Formula	Symmetry	Case	Method	Result
HfZrTiN3 (hafnium zirconium titanium nitride)	Imm2, orthorhombic	(010) surface plane, film thickness 6.7 Å	PBE	near-Fermi-level density of states (DOS, window half-width ≈ 0.2 eV) 0.372 states/eV per atom
GeSb2Te4	R-3m, rhombohedral	(10-11) surface plane, film thickness 7.3 Å	PBEsol	near-Fermi-level density of states (DOS, window half-width ≈ 0.2 eV) 0.658 states/eV per atom
C54 TiGe2	Fddd	-	PBE	near-Fermi-level density of states (DOS, window half-width ≈ 0.2 eV) 0.371 states/eV per atom
TiPtSi2	Pmn21	(100) surface, 7.1 Å film	WC	near-Fermi-level density of states (DOS, window half-width ≈ 0.2 eV) 0.618 states/eV per atom
WMo intermetallic	Cmmm, orthorhombic	(010) surface plane, film thickness 18.0 Å	r2SCAN	near-Fermi-level density of states (DOS, window half-width ≈ 0.2 eV) 0.584 states/eV per atom
BaCuRuAs2 (barium copper ruthenium arsenide)	I-4m2, tetragonal	(100) surface plane, film thickness 4.1 Å	r²SCAN+rVV10	near-Fermi-level density of states (DOS, window half-width ≈ 0.2 eV) 0.646 states/eV per atom
ScAg2 intermetallic	-	thin (001)-oriented layer, t ≈ 14 Å, outermost Ag atoms replaced with Cu	PBE	near-Fermi-level density of states (DOS, window half-width ≈ 0.2 eV) 0.780 states/eV per atom
tetragonal Fe2B	I4/mcm, tetragonal	(101) surface plane, film thickness 6.4 Å	PBE	near-Fermi-level density of states (DOS, window half-width ≈ 0.2 eV) 0.697 states/eV per atom; near-EF spin polarization -28.15 %; maximum atom-resolved spin moment 2.757 μB